Computed values

ZrCl4/Ru(10-10), clean surface, molecular adsorbate, areal density 1.09 nm⁻² by rev-vdW-DF2 -> shortest bond from adsorbate Zr to surface Ru 2.58 angstrom